We ran vdW-DF-cx on a neutral Ir-on-La antisite in LaIrAl6 in P4/mmm (32-atom cell, from the pure elements) (remark: doubtful: it includes the strain energy of another functional's geometry) and found that its formation energy is 4.4 eV.

We ran HSE03 on the strontium zincate (100) surface in Pnma (film thickness 14.5 Å) and found that its ionization potential is 5.8 eV.